## LaAs2P3 (space group #11)
r2SCAN meta-GGA results
formation energy: -0.65 eV per atom

## strontium silver mercury bromide (SrAg2HgBr6) (space group #146)
r²SCAN+rVV10 results
formation energy: -1.01 eV per atom

## WMoTeSeS2 (space group P3m1)
r²SCAN+rVV10 results
formation energy: -0.63 eV per atom

## Sc5Pd2Pt5 intermetallic (space group #12)
r2SCAN meta-GGA results
formation energy: -1.13 eV per atom